{"compound": "CsThAu₄", "space_group": "P6/mmm, No. 191", "method": "DFT-PBEsol", "resistivity at 300 K of a square wire 8 nm wide, with spin-orbit coupling [μΩ cm]": 23.5}